Computed values

| formula | space group | case | theory | net p spin on the atom (in its PAW sphere) [electrons] |
|---|---|---|---|---|
| h-BN | P63/mmc | Al on B's site next to B on N's site, at the measured lattice, charge +3, spin 1/2, about Cs symmetry, nucleus: N with 4 B at 1.54 to 1.57 Å, 1.57 Å from the atom with the most spin | HSE06 | 0.008 |
| alpha-quartz SiO2 | P3221 | Ga on Si's site next to interstitial Cu, charge +1, spin 1/2, about C1 symmetry, nucleus: O with 2 Si at 1.63 to 1.64 Å, 2.67 Å from the atom with the most spin | HSE06 | 0.009 |